Computed values

SrSnGeO5 in C2/c, evaluated at temperature T = 600 K
functional: r2SCAN
median free path (heat carriers): 6.2 nm
median speed (heat carriers): 2.8 km/s
median lifetime (heat carriers): 2.0 ps

Ba2YAlO5 in P2_1/c, evaluated at temperature T = 300 K
functional: r2SCAN
median free path (heat carriers): 25 nm
median speed (heat carriers): 2.6 km/s
median lifetime (heat carriers): 9.1 ps

Sr2FeGaO5 in Cmc21, at 300 K
functional: r2SCAN+U
median free path (heat carriers): 16 nm
median speed (heat carriers): 2.8 km/s
median lifetime (heat carriers): 5.0 ps

Y6CrSi2S14 in P1, at 300 K
functional: r2SCAN
median free path (heat carriers): 34 nm
median speed (heat carriers): 3.0 km/s
median lifetime (heat carriers): 8.6 ps

Tm2ZnS4 in Pnma, evaluated at temperature T = 300 K
functional: r2SCAN
median free path (heat carriers): 130 nm
median speed (heat carriers): 2.2 km/s
median lifetime (heat carriers): 54 ps

Mn4SiO7 in P63, at 600 K
functional: r2SCAN+U
median free path (heat carriers): 9.4 nm
median speed (heat carriers): 3.2 km/s
median lifetime (heat carriers): 2.3 ps

ordered NiGe0.125Si0.875 in P-1, evaluated at temperature T = 300 K
functional: r2SCAN
median free path (heat carriers): 43 nm
median speed (heat carriers): 3.8 km/s
median lifetime (heat carriers): 10 ps

NbV3O8 in Cm, evaluated at temperature T = 300 K
functional: r2SCAN+U
median free path (heat carriers): 36 nm
median speed (heat carriers): 3.5 km/s
median lifetime (heat carriers): 9.3 ps